Calculated properties

* Cu-for-Co substitution at the B20 CoSi(001)‖TaN(0001) (WC type, Ta-terminated) coincidence interface, substituting for Co 1.9 Å from the interface plane, one solute atom per 1.54 nm², matched at 8:21 surface cells, rotated by 0°, TaN strained by -0.5% and -1.5%: r²SCAN (remark: not checked against measurements; an idealized interface, with no sites tried inside the TaN; r2SCAN probably overstates its magnetism; the host has moments that may be an artifact; the interface was relaxed in a higher electronic state) impurity segregation energy with respect to a substitutional lattice site in bulk CoSi (negative if bound) -0.37 eV